DFT results

Within RPBE//rev-vdW-DF2, the step in which adsorbed CH3OH and adsorbed O react to give adsorbed CH3O and adsorbed OH on Ru(0001) is found to have an activation barrier from the separately adsorbed reactants of 0.53 eV.